First-principles data

crystal, symmetry, theory, atomic volume [Å3/atom]
ordered In₀.₂₅Ga₀.₇₅S, No. 8, MACE-MPA-0+D3(BJ) (machine-learned potential), 23.4